Simulation summary

Within MGGAC, HgS2Sn (P3m1) (+1% uniaxial strain along [11-20]) (remark: doubtful: the gap is so narrow that the bands may be crossed or inverted) is found to have a calculated minimum direct band gap of 0.654 eV.

Within rVV10, S7Se3Sn3Ti2 (P3m1) (remark: doubtful: the gap is so narrow that the bands may be crossed or inverted) is found to have a calculated minimum direct band gap of 0.257 eV.

ordered AlTeBr0.5I0.5 (Cm) was studied in PBEsol+D3(BJ), where its calculated minimum direct band gap equals 1.782 eV.

AsCaIMg (R-3m) was studied in rVV10, where its calculated minimum direct band gap equals 2.244 eV.

BeCdO2 (Pmc2_1) was studied in PBEsol, where its calculated minimum direct band gap equals 1.166 eV.

In3BP4 (P-4m2) was studied in PBEsol, where its calculated minimum direct band gap equals 0.200 eV.

CsKOsO4 (I-4) was studied in HSE06, where its calculated minimum direct band gap equals 2.786 eV, its Voigt–Reuss–Hill shear modulus equals 4.21 GPa, its Young's modulus (Voigt–Reuss–Hill average) equals 11.55 GPa, its C11 equals 26.70 GPa, its C12 equals 10.31 GPa and its C13 equals 10.41 GPa.

AsCd2ClI2Mg (Pm) was studied in EV93, where its calculated minimum direct band gap equals 1.524 eV.

chalcopyrite BCuSe2 was studied in r²SCAN+D3(BJ)-ATM, where its calculated minimum direct band gap equals 1.693 eV.

Within HISS+SOC, Al4As4GaInP2 (Cm) (on the lattice of InGaAl4P2Sb4) is found to have a calculated minimum direct band gap of 1.625 eV.

Within r²SCAN50, Sn2PtS4Se2 (C2/m) is found to have a calculated minimum direct band gap of 4.073 eV.

Within DD-RSH-CAM, ordered Mg0.25Hg0.75O (Cmcm) is found to have a calculated minimum direct band gap of 1.913 eV.

Within HISS, ordered Mg0.5Hg0.5S (P3m1) is found to have a calculated minimum direct band gap of 1.917 eV and a hole conductivity effective mass (directional harmonic mean) of 0.453 m₀.

AuAgBr6 (R-3) was studied in HISS, where its calculated minimum direct band gap equals 1.507 eV and its hole conductivity effective mass (directional harmonic mean) equals 1.526 m₀.

When Si (crystalline silicon, Fd-3m) at ambient pressure is measured, the smallest direct gap is 3.35 eV (E0' transition). Within r2SCAN, Si (P21/m) (at 6 GPa) is found to have a calculated minimum direct band gap of 0.372 eV.

Within HSE06, S2SeSr3 (P-3m1) is found to have a calculated minimum direct band gap of 3.767 eV and a hole conductivity effective mass (directional harmonic mean) of 0.553 m₀.

Within HSE06, zinc-blende Si0.5Ge0.5 (+0.5% biaxial strain in the (111) plane) is found to have a calculated minimum direct band gap of 2.472 eV.

ordered CdSiP1.5Sb0.5 (C2) was studied in evGW0@r²SCAN, where its calculated minimum direct band gap equals 1.446 eV.

Within ωB97X, F6ZnZr (R-3) is found to have a calculated minimum direct band gap of 14.20 eV.

O6P2Ra (P-31m) (on the lattice of RaAs2O6) was studied in HSE06, where its calculated minimum direct band gap equals 5.414 eV.

As7Ga6In (R3m) (on the lattice of InGa6P7) was studied in revPBE0+SOC, where its calculated minimum direct band gap equals 2.160 eV.

BaHInSi (P3m1) (on the lattice of BaInGeH) was studied in vdW-DF-C09, where its calculated minimum direct band gap equals 0.510 eV.

Within r2SCAN, Al2AsInP2 (P3m1) (+4.5% biaxial strain in the (10-10) plane) is found to have a calculated minimum direct band gap of 0.776 eV.

Within TPSSh, Tl2ZrF6 (P-3m1) (at 2.5 GPa) is found to have a calculated minimum direct band gap of 5.856 eV.